Computed values

According to LAK on r2SCAN geometries, an O atom (neighbours Ga at 1.84 Å (which has 4 O), In at 2.06 Å (5 O), In at 2.15 Å (4 O); 3.1 Å from the defect) at an O vacancy (charge +1; the missing O was bonded to 2 In and 1 Ga; nearest metals In at 2.0 Å, In at 2.2 Å, Ga at 2.8 Å, Zn at 3.8 Å and Zn at 4.0 Å) in low-density a-InGaZnO4 (ρ = 5.53 g/cm³) (remark: not checked against measurements; a learned potential made the glass; this form is never the stable one in HSE06) has an A_iso(¹⁷O) of -72.0 MHz, a smallest-magnitude principal component of the oxygen-17 hyperfine interaction of -59.5 MHz, an intermediate-magnitude principal value of the ¹⁷O hyperfine tensor of -59.9 MHz and a principal ¹⁷O HFCC (largest in magnitude) of -96.7 MHz.
At the LAK on r2SCAN geometries level, an O atom (neighbours Ga at 1.83 Å (which has 4 O), Ga at 1.87 Å (4 O), Zn at 2.02 Å (4 O); 1.45 Å from the defect) at an O vacancy (charge +1; the missing O was bonded to 2 Ga and 1 Zn; nearest metals Ga at 1.6 Å, Zn at 1.9 Å, Ga at 2.5 Å, Ga at 3.0 Å and In at 3.5 Å) in amorphous 1:3:2 indium-gallium-zinc oxide (remark: not checked against measurements; a learned potential made the glass; it may ionize in a larger cell; this form is never the stable one in HSE06) shows an A_iso(¹⁷O) of -115 MHz, a smallest-magnitude principal component of the oxygen-17 hyperfine interaction of -106 MHz, an intermediate-magnitude principal value of the ¹⁷O hyperfine tensor of -107 MHz and a principal ¹⁷O HFCC (largest in magnitude) of -131 MHz.
According to HSE06 on r2SCAN geometries, an O atom (neighbours Ga at 1.87 Å (which has 3 O), Zn at 1.95 Å (4 O), Zn at 2.07 Å (4 O), In at 2.31 Å (6 O); 3.16 Å from the defect) at an O vacancy (charge +1; the missing O was bonded to 1 Ga and 2 Zn; nearest metals Ga at 1.8 Å, Zn at 2.0 Å, Zn at 2.4 Å, Zn at 3.5 Å and Zn at 3.7 Å) in amorphous 1:1:2 indium-gallium-zinc oxide (remark: not checked against measurements; a learned potential made the glass; this form is never the stable one in HSE06) has an A_iso(¹⁷O) of -43.4 MHz, a smallest-magnitude principal component of the oxygen-17 hyperfine interaction of -33.0 MHz, an intermediate-magnitude principal value of the ¹⁷O hyperfine tensor of -33.4 MHz and a principal ¹⁷O HFCC (largest in magnitude) of -63.9 MHz.
According to r2SCAN, an O atom (neighbours Ga at 1.84 Å (which has 3 O), Ga at 1.94 Å (5 O), Ga at 2.04 Å (5 O); 3.88 Å from the defect) at an O vacancy holding one H (charge 0; as H on metal; the missing O was bonded to 3 In and 1 Ga; nearest metals Ga at 1.8 Å, In at 2.2 Å, In at 2.4 Å, In at 2.8 Å and Ga at 3.0 Å) in amorphous In-Ga oxide (In:Ga = 1:2) (remark: not checked against measurements; a learned potential made the glass; this form is never the stable one in HSE06) has an A_iso(¹⁷O) of -66.0 MHz, a smallest-magnitude principal component of the oxygen-17 hyperfine interaction of -49.0 MHz, an intermediate-magnitude principal value of the ¹⁷O hyperfine tensor of -49.0 MHz and a principal ¹⁷O HFCC (largest in magnitude) of -100 MHz.